First-principles data

compound & symmetry & system & theory & result \\
\hline
triclinic AlLaTeSe & #1 & 2:2 superlattice & r2SCAN meta-GGA & elastic Debye temperature θ$_D$ 271.9 K \\
Sr6SnSiO2 & P4/mmm & 2 + 2 superlattice & HSE06 hybrid DFT & ΔH$_f$ -1.5 eV/atom \\
orthorhombic AgNiCo$_4$ & #38 & - & EAM (force field) & isotropic shear modulus μ (Hill approximation) 50.62 GPa; E$_{Hill}$ 136.6 GPa; polycrystalline Poisson's ratio ν (Hill average) 0.349; polycrystalline P-wave velocity 4.907 km/s; v$_t$ (polycrystal) 2.364 km/s; elastic Debye temperature θ$_D$ 342.8 K \\
tetragonal CoSiGe & #127 & 1:1 superlattice & r2SCAN meta-GGA & volume per atom 13 A^3/atom \\